Simulation summary

With r²SCAN, we obtain for Sc2NiAu3 (P4mm, #99) an unscreened plasma frequency of 4.29 eV, an rms Fermi velocity ⟨v_F²⟩^(1/2) of 5.02 ×10⁵ m/s, a λ × ρ_0 of 14.0 ×10⁻¹⁶ Ω m², a lowest Drude plasma frequency of 4.25 eV, a largest principal value of ω_p of 4.30 eV and a figure of merit ρλ along the optimal transport axis of 13.9 ×10⁻¹⁶ Ω m².
Calculations on CuMn3O8 (R-3m, #166) with r2SCAN+U yield an unscreened plasma frequency of 0.22 eV, an rms Fermi velocity ⟨v_F²⟩^(1/2) of 1.02 ×10⁵ m/s, a lowest Drude plasma frequency of 0.19 eV, a largest principal value of ω_p of 0.26 eV and a figure of merit ρλ along the optimal transport axis of 814 ×10⁻¹⁶ Ω m².
With r²SCAN, we obtain for TiFeSi2 (Pbam, #55) an unscreened plasma frequency of 1.40 eV, an rms Fermi velocity ⟨v_F²⟩^(1/2) of 1.42 ×10⁵ m/s, a λ × ρ_0 of 38.2 ×10⁻¹⁶ Ω m², a lowest Drude plasma frequency of 1.05 eV, a largest principal value of ω_p of 1.83 eV and a figure of merit ρλ along the optimal transport axis of 24.6 ×10⁻¹⁶ Ω m².
With r²SCAN, we obtain for Sc3Mg3Pd2 (P-62m) an unscreened plasma frequency of 3.44 eV, an rms Fermi velocity ⟨v_F²⟩^(1/2) of 3.77 ×10⁵ m/s, a λ × ρ_0 of 17.0 ×10⁻¹⁶ Ω m², a lowest Drude plasma frequency of 3.40 eV, a largest principal value of ω_p of 3.53 eV and a figure of merit ρλ along the optimal transport axis of 16.3 ×10⁻¹⁶ Ω m².